formula	symmetry	system	measured	functional	result
Li2C6H4O8S2·4H2O	P-1	-	-	r²SCAN+rVV10	calculated density 1.96 g/cm³; formation energy with respect to competing phases 104 meV atom⁻¹; crystal binding energy relative to isolated atoms 4.48 eV/atom
ZnZr2	I4/mmm	(0 0 1)-oriented surface	-	DFT (r2SCAN)	surface energy 1.61 J m⁻²
Co4FeTh	P-6m2	(21-30)-oriented surface	-	DFT (r2SCAN)	surface energy 1.91 J m⁻²
Ti8N5	R-3m	-	-	DFT (r2SCAN)	magnetic moment 0.00 Bohr magnetons per atom
Li4Ni3CoP4O16	Pm	-	-	PET-OMat corrected by r²SCAN+U, by classical dynamics at 300 K	linear thermal expansion coefficient at room temperature from molecular dynamics with a DFT-corrected potential 16.5 ×10⁻⁶ K⁻¹
Ga2MgGeN4	Pmn21	-	-	hybrid DFT (HSE06)	calculated minimum direct energy gap 3.63 eV; calculated fundamental gap including spin–orbit effects 3.63 eV
CaSnSe2	R-3m	-	-	r²SCAN+rVV10	magnetic moment 0.00 Bohr magnetons per atom
FeMoSi	Pnma	(2 1 0)-oriented surface	-	DFT (r2SCAN)	surface energy 2.10 J m⁻²
L21 AlHfPd2	-	-	-	the RPA on the bulk modulus (on r²SCAN's orbitals)	B0 (RPA) 168 GPa
NbCoSr3O7	Aea2	-	-	PBEsol+DMFT at 600 K, paramagnetic	maximum DMFT instantaneous local moment √⟨m_z²⟩ 3.60 Bohr magnetons; largest long-lived local moment along one axis in paramagnetic DMFT 3.53 Bohr magnetons; charge gap of the paramagnetic DMFT solution 0.0 eV
BrOF8As	Pna21	-	-	hybrid DFT (HSE06)	calculated minimum direct energy gap 5.95 eV
InGeSe3	P-31m	-	-	r²SCAN+rVV10	rigidity modulus 18 GPa; Young's modulus of elasticity 45 GPa
Ga2Co3CrV2	Pn-3m	-	-	DFT (r2SCAN)	bulk modulus K 193 GPa
CsK2Sb	Fm-3m	-	-	r²SCAN+rVV10	rigidity modulus 11 GPa; Young's modulus of elasticity 27 GPa
B1 HfC	-	-	-	derived from VASP (r²SCAN) and from the RPA on formation and cohesion (on r²SCAN's orbitals)	absolute difference between the RPA and DFT formation energies 0.057 eV/atom
FeCaF5	P21/c	-	-	r²SCAN+U	bulk modulus K 56 GPa
trirutile-type MgBi2O6	-	-	optical gap 1.8 eV (diffuse reflectance)	hybrid DFT (HSE06)	calculated Eg 1.04 eV
RhLaTe	F-43m	-	-	hybrid DFT (HSE06)	calculated minimum direct energy gap 1.52 eV
CaSrGe	Pnma	-	-	DFT (r2SCAN)	formation energy from the elements -0.73 eV/atom
MnCaGe	P4/nmm	-	-	DFT (r2SCAN)	rigidity modulus 44 GPa; Young's modulus of elasticity 105 GPa
Ti3SiN2	P63/mmc	-	-	DFT (r2SCAN)	rigidity modulus 138 GPa; Young's modulus of elasticity 342 GPa
C6H6O8N4	P21/c	-	-	r²SCAN+rVV10	rigidity modulus 6 GPa; Young's modulus of elasticity 17 GPa
HgAg2SiSe4	I-4	-	-	derived from DFT (r²SCAN)	energy gap Eg of the r²SCAN calculation used as input to G₀W₀ 0.70 eV
diopside (MgCaSi2O6)	-	-	-	DFT (r2SCAN)	ε_elec from r2SCAN 2.86
IrSbTe	P213	(201) surface	-	DFT (r2SCAN)	surface energy 1.30 J m⁻²
Bi2MnTe4	R-3m	scheme: MBD-FI, parts: layers	-	HSE06 without dispersion (on r²SCAN+rVV10's structures)	exfoliation energy E_exf at the HSE06 level with no vdW term 1.1 meV/Å²
In2Hg3Te6	C2	-	-	DFT (r2SCAN)	formation energy from the elements -0.33 eV/atom
Zr3Co	Cmcm	-	-	PBEsol+DMFT at 600 K with a fixed double counting	magnetic-ion share of the DMFT DOS at the gap edge where that share is smaller (0 if gapless or if a wide band sets the gap) 0.00 %
Sr2ScRuO6	C2/m	-	-	hybrid DFT (HSE06)	magnetic moment 0.00 Bohr magnetons per atom
Rh7Pt2	P-31m	-	-	DFT (r2SCAN)	calculated density 14.56 g/cm³; formation energy with respect to competing phases 8 meV atom⁻¹; crystal binding energy relative to isolated atoms 5.51 eV/atom; D(EF) 1.50 per eV per atom
RhNi	P4/mmm	-	-	r²SCAN with spin-orbit coupling in second variation	r2SCAN m_orb at the site with the largest local moment 0.064 Bohr magnetons
PtNbGe	Pnma	-	-	DFT (r2SCAN)	calculated density 12.45 g/cm³; formation energy with respect to competing phases -9 meV atom⁻¹; crystal binding energy relative to isolated atoms 5.91 eV/atom; D(EF) 0.53 per eV per atom